r²SCAN+rVV10 gives cubic Br6H8N2Te in No. 225 a distance to the next valence band of 0.46 eV. r²SCAN+rVV10 gives tetragonal Bi2CsPbTl in No. 119 a reflectance (450 nm) of 51 %, a reflectance (550 nm) of 48 %, a reflectance (633 nm) of 44 % and a reflectance (650 nm) of 43 %. r2SCAN predicts that tetragonal NbRuTa2 in No. 123 has a colour CIELAB (L*) of 84, a colour CIELAB (a*) of -2, a colour CIELAB (b*) of 1 and a colour CIELAB (C*) of 2. r²SCAN+rVV10 predicts that trigonal AgTe2Y in No. 156 has an electron mass (in the ab plane) of 0.56 m_e and an electron mass (along c) of 1.2 m_e.